First-principles data

* bare W(110), reaction AlMe2(OiPr) → AlMe(OiPr)* + Me* (AlMe2(OiPr) = isopropoxodimethylaluminium) at a full inhibitor layer of acetic acid (bound by AcOH → C2H3O2* + ½ H2; 7.4 per nm²), less one molecule per cell,, 1.48 nm² cell: optB88-vdW//r2SCAN+rVV10 (remark: not checked against measurements; from a constrained structure, not a true saddle; the inhibitors move aside, over an unknown barrier) E$_{TS}$ − E(separated reactants) 1.37 eV, activation barrier from the adsorbed state 1.94 eV, inhibitor-induced shift in transition-state energy (inhibited minus uninhibited surface, each at its best site) 3.91 eV
* SiO$_{2}$ in a low-density amorphous state, reaction Si-O + H2O → Si-OH + H-O of one molecule with one Si-O bond, single typical site: bond length 1.61 Å, Si under attack with 4 O neighbors, departing O with 2 Si neighbors and a bond angle of 146°: PBE0-D3(BJ) on r2SCAN+rVV10 geometries (remark: barely checked against measurements; the glass is a bond-switching model; probably about 0.2 eV too low, to judge by coupled cluster on molecules) transition state energy E$_{TS}$ (referenced to the free gas and pristine glass) 1.30 eV, E$_{TS}$ − E(lowest state of the molecule beside the bond) 1.65 eV
* bare ruthenium(0001), reaction [C2H5O]* + RuCp2 → C5H5* + [C2H5O]Ru(C5H5) (RuCp2 = bis(cyclopentadienyl)ruthenium) at a full inhibitor layer of ethanol (bound by EtOH → C2H5O* + ½ H2; 5.7 per nm²), less one molecule per cell,, 1.57 nm² supercell: r2SCAN+rVV10 (remark: not checked against measurements; a lower path may exist; an inhibitor lifts off the surface, over an unknown barrier; from a constrained structure, not a true saddle) E$_{TS}$ − E(separated reactants) 1.19 eV, activation barrier from the adsorbed state 1.85 eV
* amorphous Al2O3 with 7.2 OH per nm², reaction O-[C3H9Si]* + MoO2Cl2 → O-MoO2Cl* + [C3H9Si]Cl at a full inhibitor layer of chlorotrimethylsilane (bound by SiMe3Cl + H* → SiC3H9* + HCl; 2.7 per nm²), less one molecule per cell,, 1.11 nm² cell: r2SCAN+rVV10 (remark: not checked against measurements; one patch of a glass that a learned potential made; the slab has a lower form) E$_{TS}$ − E(separated reactants) 0.17 eV, activation barrier from the adsorbed state 1.36 eV, ΔE, separated reactants → adsorbed products -0.68 eV, overall energy change of reaction from isolated reactants to isolated products -0.22 eV
* amorphous Si$_{3}$N$_{4}$, surface groups: 4.3 NH$_{2}$/nm² + 4.3 NH/nm², reaction Ru(tmm)(CO)3 → Ru(tmm)(CO)2* + CO (Ru(tmm)(CO)3 = tricarbonyl(trimethylenemethane)ruthenium) at a full inhibitor layer of acetic acid (bound by AcOH + NH2* → C2H3O2* + NH3; 4.3 per nm²), 1.16 nm² supercell: HSE06-D3(BJ)//r2SCAN+rVV10 (remark: not checked against measurements; a spectator ligand has slipped on or left its metal; from a constrained structure, not a true saddle; its edge-sharing tetrahedra may be unusually reactive; one patch of a glass that a learned potential made; the constraint may raise the top; the slab has a lower form; the true top may be higher) E$_{TS}$ − E(separated reactants) 1.81 eV, activation barrier from the adsorbed state 2.48 eV, inhibitor-induced shift in transition-state energy (inhibited minus uninhibited surface, each at its best site) 0.97 eV